Calculated properties

Within DFT-HSE06, the luzonite-type In0.25Ga0.75As (210) surface (outermost layer a half layer of Ga, subsurface As, Ga (out of InGa) and As, from the bulk band edges) is found to have a valence band maximum below the vacuum level of 5.0 eV.
Within DFT-HSE06, the rhombohedral O4SiZn2 (10-11) surface (R-3) (outermost layer O (out of 3 O), subsurface Zn, Si, O, Zn (out of ZnO) and 2 O, from the bulk band edges) is found to have a valence band maximum below the vacuum level of 8.8 eV.
Within DFT-r2SCAN, the (100) surface of RuGa3 (P42/mnm) (ending in half a plane of Ga over RuGa2, from the bulk band edges) is found to have a valence band maximum below the vacuum level of 4.8 eV.
Within DFT-HSE06, the orthorhombic CsHO5Si2 (010) surface (Pnma) (outermost layer a half layer of O, subsurface a half layer of H, a half layer of O, Si, CsO, Si, 2 O, H, 2 O and Si, from the bulk band edges) is found to have a valence band maximum below the vacuum level of 7.6 eV.
Within DFT-HSE06, the triclinic ScSe2 (010) surface (P-1) (outermost layer Se, subsurface Se and Sc, from the bulk band edges) is found to have a valence band maximum below the vacuum level of 6.3 eV.
Within DFT-HSE06, the (101) surface of Zn2SnSiAs4 (I-4) (ending in half a plane of Zn over As, from the bulk band edges) is found to have a valence band maximum below the vacuum level of 5.2 eV.
the chalcopyrite Sb2SiZn (001) surface (outermost layer a half layer of Sb, subsurface ZnSi, from the bulk band edges) was studied in r2SCAN+rVV10, where its valence band maximum below the vacuum level equals 4.8 eV.
the orthorhombic MoO4Sr2 (001) surface (Pbca) (outermost layer a half layer of O, subsurface O, Sr2Mo, O, 2 O and O, from the bulk band edges) was studied in r2SCAN+U, where its valence band maximum below the vacuum level equals 3.9 eV.
The (10-1) surface of CsTi2Cl7 (P21/m) (ending in Cl over 2 Cl, from the bulk band edges) was studied in r2SCAN+U+rVV10, where its valence band maximum below the vacuum level equals 6.3 eV.
Within DFT-r2SCAN, the half-Heusler ErPtSb (110) surface (outermost layer ErPtSb, subsurface ErPtSb, from the bulk band edges) (remark: 4f levels left out) is found to have a valence band maximum below the vacuum level of 3.8 eV.
Within DFT-HSE06, the monoclinic GaK3Te3 (011) surface (P2_1/c) (outermost layer Te, subsurface K and Ga, from the bulk band edges) is found to have a valence band maximum below the vacuum level of 5.1 eV.
The (20-1) surface of Ag2Ga2TeS3 (C2) (ending in S over Ga, from the bulk band edges) was studied in DFT-r2SCAN, where its valence band maximum below the vacuum level equals 5.8 eV.
The (40-1) surface of Cu2WO5 (C2/m) (ending in O (out of 5 O) over CuW0.5 (out of Cu4W2), 1.5 O (out of 5 O), 3.5 O (out of 5 O), Cu3W1.5 (out of Cu4W2), 4 O (out of 5 O) and 5 O, from the bulk band edges) was studied in DFT-r2SCAN, where its valence band maximum below the vacuum level equals 6.5 eV.
the marcasite-type As2Ru (110) surface (Pnnm) (outermost layer As, subsurface As and 2 Ru, from the bulk band edges) was studied in DFT-r2SCAN, where its valence band maximum below the vacuum level equals 5.3 eV.
the tetragonal Pd2S4U (101) surface (I4_1/a) (outermost layer S, subsurface S and US, from the bulk band edges) was studied in DFT-r2SCAN, where its valence band maximum below the vacuum level equals 5.9 eV.
the monoclinic Cu4K2Se9Y4 (100) surface (C2/m) (outermost layer a half layer of Se, subsurface K, from the bulk band edges) was studied in DFT-r2SCAN, where its valence band maximum below the vacuum level equals 4.2 eV.